Simulation summary

At the transition-state theory on RPBE//r²SCAN+rVV10 level, the etch step (*CH2)SiF(CH3)2 + HF(g) → *CH3 + SiF2(CH3)2(g) (HF breaking the last Si-C back bond) on SiO<sub>2</sub>(101) surface in the α-cristobalite phase with a silanol number of 4.9 OH/nm² (single silanols) (1.63 nm² supercell) (remark: r2SCAN+rVV10 missed its lab check on barriers) shows a log10 of the rate of crossing the barrier in s⁻¹ (from the gas at 1 Torr, per free site, 25 °C) of -21.9, a log10 of the rate of crossing the barrier in s⁻¹ (from the gas at 1 Torr, per free site, 250 °C) of -11.3 and a log10 of the rate of crossing the barrier in s⁻¹ (from the gas at 1 Torr, per free site, 600 °C) of -5.6.